First-principles data

Task: estimate the ωB97M-V/C-PCM//B3LYP-D4 result for the reaction of HF with SiF₃(PH₂) in water to give SiF₄ and PH₃ (undissociated molecules at 1 mol/L in pure water, no explicit solvent) (remark: checked against only a few measurements).
Answer: ΔG of reaction (25 °C) -106.4 kJ mol⁻¹

Q: What does ωB97M-V/C-PCM//B3LYP-D4 give for the aqueous reaction SiF₃(Ge(SiH₃)₃) + H₂O₂ → SiF₃(OGe(SiH₃)₃) + H₂O (undissociated molecules at 1 mol/L in pure water, no explicit solvent) (remark: checked against only a few measurements)?
A: The ΔG of reaction (25 °C) is -442.0 kJ mol⁻¹.

Q: What does LC-ωPBE-D3(BJ)/SMD//B3LYP-D4 give for the reaction of HF with Si(OH)₂(CF₃)(OSiH₃) in water to give SiH₃(OH) and SiF(OH)₂(CF₃) (undissociated molecules at 1 mol/L in pure water, no explicit solvent) (remark: checked against only a few measurements; the continuum hydrates HF too weakly)?
A: The ΔG of reaction (25 °C) is -17.0 kJ mol⁻¹.

Q: What does ωB97M-V/C-PCM//B3LYP-D4 give for the aqueous reaction CH3C(O)OOH + H16GeO2Si9 (SMILES O[Si]1(O)[SiH]2[SiH2][SiH]3[SiH2][SiH]([SiH2]2)[SiH2][GeH]1[SiH2]3) → CH3COOH + H16GeO3Si9 (SMILES O[Si]1(O)[O][GeH]2[SiH2][SiH]3[SiH2][SiH]([SiH2][SiH]1[SiH2]3)[SiH2]2) (undissociated molecules at 1 mol/L in pure water, no explicit solvent) (remark: checked against only a few measurements)?
A: The ΔG of reaction (25 °C) is -446.3 kJ mol⁻¹.

Task: estimate the ωB97M-V/SMD//B3LYP-D4 result for the transformation of Mo(O)₂(OH)(NHMo(O)₂(OH)) into Mo(O)₂(OH)(NH₂) and Mo(O)₂(OH)₂ by reaction with H₂O under aqueous conditions (undissociated molecules at 1 mol/L in pure water, no explicit solvent) (remark: checked against only a few measurements).
Answer: ΔG of reaction (25 °C) -64.9 kJ mol⁻¹ and E_el(products) − E_el(reactants) -55.6 kJ mol⁻¹

Q: What does DLPNO-CCSD(T)/CBS//B3LYP-D4 plus ωB97M-V/SMD solvation give for the reaction of H₂O₂ with SiF₂(OH)₂ in water to give H₂O and SiF₂(OH)(OOH) (undissociated molecules at 1 mol/L in pure water, no explicit solvent) (remark: checked against only a few measurements)?
A: The ΔG of reaction (25 °C) is 33.7 kJ mol⁻¹.

Q: What does ωB97M-V/C-PCM//B3LYP-D4 give for the aqueous reaction HF + Zn(OH)(SH)(H2O)2 → H2S + ZnF(OH)(H2O)2 (undissociated molecules at 1 mol/L in pure water, no explicit solvent) (remark: checked against only a few measurements)?
A: The ΔG of reaction (25 °C) is -2.1 kJ mol⁻¹.

Task: estimate the LC-ωPBE-D3(BJ)/SMD//B3LYP-D4 result for the aqueous reaction H2O + C6H16OSi4 (SMILES O[Si]12C[SiH]3C[SiH](C[SiH](C3)C1)C2) → C6H18O2Si4 (SMILES C[SiH]1C[SiH]2C[SiH](C1)C[Si](O)(O)C2) (undissociated molecules at 1 mol/L in pure water, no explicit solvent) (remark: checked against only a few measurements).
Answer: ΔG of reaction (25 °C) -53.0 kJ mol⁻¹

Task: estimate the r²SCAN-D4/SMD//B3LYP-D4 result for the reaction of HCl with Si(OH)₃(OGeF₃) in water to give Si(OH)₄ and GeF₃Cl (undissociated molecules at 1 mol/L in pure water, no explicit solvent) (remark: checked against only a few measurements).
Answer: ΔG of reaction (25 °C) -20.8 kJ mol⁻¹

Q: What does LC-ωPBE-D3(BJ)/SMD//B3LYP-D4 give for the aqueous reaction S(O)2(OH)(OOH) + GeH(GeH3)3 → H2SO4 + GeH(GeH3)2(OGeH3) (undissociated molecules at 1 mol/L in pure water, no explicit solvent) (remark: checked against only a few measurements)?
A: The ΔG of reaction (25 °C) is -358.9 kJ mol⁻¹.

Task: estimate the DLPNO-CCSD(T)/CBS//B3LYP-D4 plus ωB97M-V/SMD solvation result for the reaction of H₂O₂ with Ti(OH)₃(NHTiF₃) in water to give TiF₃(OOH) and Ti(OH)₃(NH₂) (undissociated molecules at 1 mol/L in pure water, no explicit solvent) (remark: checked against only a few measurements).
Answer: ΔG of reaction (25 °C) -105.6 kJ mol⁻¹

Task: estimate the DLPNO-CCSD(T)/CBS//B3LYP-D4 plus ωB97M-V/SMD solvation result for the transformation of SiF₃(Ge(SiH₃)₃) into SiF₄ and GeH(SiH₃)₃ by reaction with HF under aqueous conditions (undissociated molecules at 1 mol/L in pure water, no explicit solvent) (remark: checked against only a few measurements; the continuum hydrates HF too weakly).
Answer: ΔG of reaction (25 °C) -109.4 kJ mol⁻¹

Q: What does PBE0-D3(BJ)/SMD//B3LYP-D4 give for the reaction of H₂O with Si(OH)₃(CH₂F) in water to give CH₃F and Si(OH)₄ (undissociated molecules at 1 mol/L in pure water, no explicit solvent) (remark: checked against only a few measurements)?
A: The ΔG of reaction (25 °C) is -117.6 kJ mol⁻¹.

Task: estimate the r²SCAN-D4/SMD//B3LYP-D4 result for the reaction of H₂O with Sn(OH)₃(OSnF₃) in water to give SnF₃(OH) and Sn(OH)₄ (undissociated molecules at 1 mol/L in pure water, no explicit solvent) (remark: checked against only a few measurements).
Answer: ΔG of reaction (25 °C) -9.8 kJ mol⁻¹

Q: What does r²SCAN-D4/SMD//B3LYP-D4 give for HCl + Sc(OH)₂(NHScCl₂(H₂O))(H₂O) = Sc(OH)₂(NH₂)(H₂O) + ScCl₃(H₂O) (aqueous, left to right) (undissociated molecules at 1 mol/L in pure water, no explicit solvent) (remark: checked against only a few measurements)?
A: The ΔG of reaction (25 °C) is -88.3 kJ mol⁻¹.

Q: What does ωB97M-V/SMD//B3LYP-D4 give for H₂O + Al(OH)₂(NHAlCl₂(H₂O))(H₂O) = Al(OH)₂(NH₂)(H₂O) + AlCl₂(OH)(H₂O) (aqueous, left to right) (undissociated molecules at 1 mol/L in pure water, no explicit solvent) (remark: checked against only a few measurements)?
A: The ΔG of reaction (25 °C) is -27.9 kJ mol⁻¹ and the E_el(products) − E_el(reactants) is -2.8 kJ mol⁻¹.

Task: estimate the r²SCAN-D4/SMD//B3LYP-D4 result for the aqueous reaction H2O2 + Se(GeH3)(GeH2OH) → H2O + Se(GeH3)(OGeH2OH) (undissociated molecules at 1 mol/L in pure water, no explicit solvent) (remark: checked against only a few measurements).
Answer: ΔG of reaction (25 °C) -182.5 kJ mol⁻¹

Q: What does DLPNO-CCSD(T)/CBS//B3LYP-D4 plus ωB97M-V/SMD solvation give for the reaction of H₂O with AlCl₂(PH₂)(H₂O) in water to give PH₃ and AlCl₂(OH)(H₂O) (undissociated molecules at 1 mol/L in pure water, no explicit solvent) (remark: checked against only a few measurements)?
A: The ΔG of reaction (25 °C) is -89.0 kJ mol⁻¹.

Task: estimate the DLPNO-CCSD(T)/CBS//B3LYP-D4 plus ωB97M-V/SMD solvation result for the reaction of H₃PO₄ with Sn(OH)(OSnOH) in water to give P(O)(OH)₂(OSnOH) and Sn(OH)₂ (undissociated molecules at 1 mol/L in pure water, no explicit solvent) (remark: checked against only a few measurements).
Answer: ΔG of reaction (25 °C) -42.4 kJ mol⁻¹

Q: What does LC-ωPBE-D3(BJ)/SMD//B3LYP-D4 give for the aqueous reaction H2O2 + Si(OH)3(Si(OH)3) → H2O + Si(OH)3(OSi(OH)3) (undissociated molecules at 1 mol/L in pure water, no explicit solvent) (remark: checked against only a few measurements)?
A: The ΔG of reaction (25 °C) is -577.4 kJ mol⁻¹.